| formula | case | theory | remark | result |
|---|---|---|---|---|
| an O vacancy near the interface of orthorhombic Hf0.5Zr0.5O2(100) on amorphous Al2O3 | 2.3 Å into the amorphous Al2O3 from interface 1, total charge +1, reaction: H in the O vacancy → the vacancy + H on a nearby anion | r²SCAN + harmonic transition-state theory | one path at one site in one model; only H's modes are counted; no tunnelling; not checked against measurements | kinetic isotope effect on the forward rate, hydrogen over deuterium (at 125 °C) 1.6; kinetic isotope effect on the forward rate, hydrogen over deuterium (at 400 °C) 1.5 |
| an O vacancy near the interface of amorphous Al2O3 on ZnO(11-20) | 3.8 Å into the ZnO from interface 1, total charge 0, reaction: the O vacancy + H2 → 2 H on its cations | r²SCAN + harmonic transition-state theory | one path at one site in one model; only H's modes are counted; no tunnelling; not checked against measurements | kinetic isotope effect on the forward rate, hydrogen over deuterium (at 125 °C) 4.6; kinetic isotope effect on the forward rate, hydrogen over deuterium (at 400 °C) 2.8; kinetic isotope effect on the reverse rate, hydrogen over deuterium (at 125 °C) 2.1; kinetic isotope effect on the reverse rate, hydrogen over deuterium (at 400 °C) 1.7 |
| near-interface N vacancy in Al2O3/Al0.25Ga0.75N(0001) | 0.9 Å into the Al0.25Ga0.75N from interface 2, the N face, (000-1), of Al0.25Ga0.75N against Al2O3, total charge +2, reaction: H in the N vacancy → the vacancy + H on a nearby anion | r²SCAN + harmonic transition-state theory | one path at one site in one model; only H's modes are counted; no tunnelling; not checked against measurements | kinetic isotope effect on the forward rate, hydrogen over deuterium (at 125 °C) 1.3; kinetic isotope effect on the forward rate, hydrogen over deuterium (at 400 °C) 1.4 |